Simulation summary

According to GGA-PBEsol, quartz-type GeO₂ has a lattice constant a of 4.988 Å, a lattice constant c of 5.693 Å, a density of 4.250 g/cm³, a mean distance to the nearest neighbour of 1.754 Å and a shortest distance between two atoms of 1.754 Å. When it is measured, a = 4.972, c = 5.684 Å (trigonal, C8 type) and the density is 4.25 g/cm³ (hexagonal, 298 K).
At the GGA-PBEsol level, Hf substituting for Nb (3-fold site) in Ta2NbN3 [P3] (1 in 6) shows a lattice constant a of 5.190 Å, a lattice constant c of 5.800 Å, a mean distance from the doped site to its 3 nearest neighbours of 2.082 Å and a change in volume per atom of 0.346 %.
At the GGA-PBEsol level, cadmium at the indium position (next to 1 As and 3 P) in CuPt-ordered In₂PAs (on 1 of 14 sublattice sites) shows a lattice constant a of 4.217 Å, a lattice constant c of 20.77 Å, a mean distance from the doped site to its 4 nearest neighbours of 2.573 Å and a change in volume per atom of -0.628 %.
According to GGA-PBEsol, C substituting for N in Ti3Zn3N [Fd-3m] (1 in 4) has a lattice constant a of 11.36 Å, a mean distance from the doped site to its 6 nearest neighbours of 2.123 Å and a change in volume per atom of 0.610 %.
According to GGA-PBEsol, tungsten at the sodium position in ferroelectric NaNO₂ (on 1 of 8 sublattice sites) has a lattice constant a of 3.417 Å, a lattice constant b of 5.361 Å, a lattice constant c of 5.385 Å, a mean distance from the doped site to its 7 nearest neighbours of 2.077 Å and a change in volume per atom of -7.000 %.
At the GGA-PBEsol level, NaLiY2Se4 [C2/m] shows a lattice constant a of 13.46 Å, a lattice constant b of 4.051 Å and a lattice constant c of 7.016 Å.
At the GGA-PBE level, a (0001) film of Co (about 14 Å thick) shows a lattice constant a of 2.493 Å, a mean distance to the nearest neighbour of 2.444 Å and a height between the outermost atoms of 12.00 Å.
According to GGA-PBE, boron at the carbon position (site 2 of 2) in orthorhombic C3 Hf2 Zr1 [Immm] (on 1 of 15 sublattice sites) has a lattice constant a of 3.308 Å, a lattice constant b of 4.679 Å, a lattice constant c of 9.923 Å, a mean distance from the doped site to its 6 nearest neighbours of 2.381 Å and a change in volume per atom of 0.663 %.
At the GGA-PBEsol level, antimony at the silicon position (site 1 of 5) in 15R-SiC (on 1 of 20 sublattice sites) shows a lattice constant a of 3.105 Å, a lattice constant c of 38.04 Å, a mean distance from the doped site to its 4 nearest neighbours of 2.066 Å and a change in volume per atom of 2.275 %.
At the GGA-PBE level, chalcopyrite ZnGeAs₂ [I4̄2d] shows a lattice constant a of 5.751 Å, a lattice constant c of 11.36 Å, a density of 5.088 g/cm³, a mean distance to the nearest neighbour of 2.480 Å and a shortest distance between two atoms of 2.480 Å. Measurements on ZnGeAs2 (I-42d) find a = 5.671, c = 11.153 Å (chalcopyrite, 298 K) and a density of 5.32 g/cm³ (chalcopyrite).
According to GGA-PBE, antimony at the zirconium position in tetragonal F2 Se1 Zr1 [P4/mmm] (on 1 of 8 sublattice sites) has a lattice constant a of 4.238 Å, a lattice constant c of 5.206 Å, a mean distance from the doped site to its 4 nearest neighbours of 2.266 Å and a change in volume per atom of 2.741 %.
At the GGA-PBEsol level, monoclinic Al8 Ta1 Ti3 [Cm] shows a lattice constant a of 7.794 Å, a lattice constant b of 7.944 Å, a lattice constant c of 6.360 Å, a density of 4.788 g/cm³, a mean distance to the nearest neighbour of 2.706 Å and a β of the conventional cell of 107.8 °.